First-principles data

BaAl(BO3)F2 (P63/m) / DFT (r2SCAN) / mean on-site interatomic force constant (IFC) for Ba: 88 N/m / mean on-site interatomic force constant (IFC) for Al: 410 N/m / mean on-site interatomic force constant (IFC) for B: 650 N/m / mean on-site interatomic force constant (IFC) for O: 372 N/m / mean on-site interatomic force constant (IFC) for F: 109 N/m
Cd4BeTe5 (I-4) / HSE06+SOC / n_i(900 K): 4.9e+14 per cm³
Al₂S₂Te (I4₁md, No. 109), mobile electrons / r2SCAN+SOC / absolute Seebeck coefficient S(T = 300 K) at doping level N = 1e+18 cm⁻³: -445 μV/K / absolute Seebeck coefficient S(T = 300 K) at doping level N = 1e+19 cm⁻³: -263 μV/K / absolute Seebeck coefficient S(T = 300 K) at doping level N = 1e+20 cm⁻³: -159 μV/K / absolute Seebeck coefficient S(T = 300 K) at doping level N = 1e+21 cm⁻³: -67 μV/K
CaMgP₂Sr (Cmc2₁, No. 36) / hybrid DFT (HSE06) / high-frequency dielectric constant ε_∞: 6.89 / optical index n: 2.63 / double refraction: 0.014 / sub-bandgap reflectance: 0.201 / electronic part of the polarisability (α_el): 19.5 Å³ per formula unit